Computed values

r2SCAN+rVV10 predicts that cubic quadruple perovskite CaMn7O12 (remark: not the ground state) has a DOS within ~0.4 eV of E_F of 0.150 states/eV per atom, a spin polarisation of the electronic states near the Fermi level of 99.83 % and a maximum local spin moment of 3.557 Bohr magnetons.
rSCAN predicts that BaMgGe (P4/nmm) has a DOS within ~0.4 eV of E_F of 0.122 states/eV per atom.
N12 gives the YAgS2(100) surface (P2/m) (19.4 Å thick) a calculated direct gap E_g,dir of 2.119 eV.
AM05 gives the Pt2PdGe4(11-20) surface (R-3m) (6.0 Å thick) a work function of 4.48 eV.